Calculations on ordered Hg0.5Cd0.5Te (Pmc21) with HSE yield a computed lowest direct band-gap energy E_dir of 0.721 eV.

Calculations on MgLuNi2P2 (P-3m1) with r²SCAN yield a bulk resistivity at room temperature of 16.4 μΩ cm.

Calculations on TiNiP (P-6m2) with PET-OMat-S (machine-learned potential) (remark: without LO-TO splitting) yield a top zone-centre optical mode of 460 cm⁻¹.

Calculations on Cd3Zn3S2Te4 (Cm) (+0.5% biaxial strain in the (001) plane) with r²SCAN yield a computed lowest direct band-gap energy E_dir of 0.601 eV.

With GGA-PBEsol, we obtain for Ni3SnN (Pm-3m) a mean atomic volume of 11.4 Å^3/atom.

Calculations on PtAl5 (P-3m1) with PET-OMat-S (machine-learned potential) yield a B_0 of 91 GPa.

With HISS, we obtain for RbFeSe2 (I-4m2) (remark: not the ground state; doubtful: the cell isn't fully relaxed) a computed energy gap of 1.17 eV.

With GGA-PBEsol, we obtain for HfV2O (Cmmm) a net spin moment of 0.07 μ_B/atom.

With DFT-LDA, we obtain for Rb2TlSbO4 (Imm2) an enthalpy of formation of -1.41 eV per atom.

With r²SCAN, we obtain for Ca3MgSe4 (P-43m) a computed energy gap of 3.26 eV.

Calculations on Ti3Zn (I4/mmm) with r²SCAN yield a density of states N(E) averaged over approximately E_F ± 0.2 eV of 0.965 states/eV per atom, an average electron speed at the Fermi level of 2.114 10⁵ m/s, a direction-averaged Drude plasma frequency of 2.912 eV, an unscreened plasma energy in the basal plane of 2.939 eV, a Drude ħω_p (c-axis component) of 2.857 eV and an orientationally averaged ρλ figure of merit of 15.45 10⁻¹⁶ Ω m².

Calculations on Ba2La4SO7 (R3m) (+3% biaxial strain in the (0001) plane) with PET-OMAD-S+D3(BJ) (machine-learned potential) yield a total energy per atom referenced to zero strain of 9.035 meV atom⁻¹ and an avg. in-plane stress (+ = tension) of 2.452 GPa.